## Ti (titanium) [P63/mmc, No. 194], large monolayer island on the (0001) surface, no reconstruction, 2D Wulff construction at 0 K, edges: close-packed steps alternating A and B, and the open step parallel to [1-100]
LDA on rescaled PBEsol geometries results
remark: the same calculation in r2SCAN+rVV10 missed its lab check
maximum-to-minimum width ratio of the island: 1.15
share of the island's perimeter taken by the close-packed steps (A and B in turn): 100 %
open [1-100] step share of the island perimeter: 0.0 %